crystal	symmetry	system	theory	remark	⁵³Cr quadrupolar coupling constant C_Q [MHz]	nuclear quadrupole coupling asymmetry η
ordered Hf0.5Zr0.5O2	Pc	Cr_{Hf} center, polar orthorhombic phase, Hf and Zr in alternate (001) planes, charge -1, spin 3/2, about C1 symmetry, nucleus: Cr with 6 O at 1.94 to 2.21 Å, part of the defect and with the most spin	hybrid DFT (HSE06)	not checked against measurements	-6.82	0.35